DFT results

| Crystal | System | Theory | Remark | Result |
|---|---|---|---|---|
| N2 adsorbed on bare monoclinic ZrO2(-111) | coverage 0.75 per nm², intact | r²SCAN+rVV10 | - | electronic adsorption energy ΔE_ads, exothermic negative -0.37 eV |
| CH3Cl adsorbate on a Si/Ti-terminated (131) slab of C54-type TiSi2 (bulk axes a < b < c) | - | rev-vdW-DF2 | this method missed its lab check | adsorbate binding energy (negative = attractive) -0.94 eV; E_f [CH4(g)/HCl(g)/H2(g) reference] -0.09 eV |
| pyrrole adsorbed on 4H-SiC(0001), with one OH on each top Si atom | adsorbed as the whole molecule, 1.02 per square nanometre | RPBE-D3//r²SCAN+rVV10 | not checked against measurements; an idealized termination | electronic adsorption energy ΔE_ads, exothermic negative -0.40 eV |
| RuCp2 adsorbed on AlN(0001), with NH2 on three in four of the top Al atoms and NH3 on the rest | adsorbed as the whole molecule, 1.00 per square nanometre | RPBE-D3//r²SCAN+rVV10 | not checked against measurements; the slab has an unscreened polarization field | electronic adsorption energy ΔE_ads, exothermic negative -0.55 eV |